Computed values

We ran r2SCAN+rVV10 on MoOCl4 adsorbed on α-cristobalite SiO$_{2}$(101) slab with 4.9 Si-H terminations per nm² of surface (surface cell area 1.63 nm²) (remark: not checked against measurements) and found that its molecular adsorption energy (negative if bound) is -0.51 eV.